Simulation summary

GdIr2Si2 (I4/mmm), +2% biaxial strain in the (001) plane
functional: DFT (PBEsol)
mean density of states in a window of roughly ±0.4 eV centred on E_F: 0.391 states/eV per atom
highest phonon frequency at q = 0 for the cell used in the calculation: 485.4 cm-1
largest atomic spin magnetic moment: 7.012 μB
total energy per atom referenced to zero strain: 15.71 meV/atom
⟨σ_∥⟩ (tension positive): 7.426 GPa

LaGa3Al (I4mm)
functional: MACE-MPA-0 (machine-learned potential)
Hill shear modulus: 22.01 GPa
E_Hill: 59.06 GPa
elastic tensor component C11: 74.57 GPa
elastic tensor component C12: 51.08 GPa
elastic tensor component C13: 56.76 GPa
elastic tensor component C33: 82.80 GPa